DFT results

SnBiSbTe₄, atomically thin sheet, 180°-twisted bilayer, Te-on-Te stacking / optB88-vdW (remark: doubtful) / CBM depth below vacuum: 4.7 eV
AsSbSe₂Te, atomically thin sheet / r2SCAN+D3(BJ) (remark: doubtful) / CBM depth below vacuum: 4.6 eV
GeC, sheet, two layers, turned 180°, C over Ge / revTPSS / CBM depth below vacuum: 2.9 eV
GeSSe, atomically thin sheet / PBE+D3(BJ) (remark: doubtful) / CBM depth below vacuum: 5.5 eV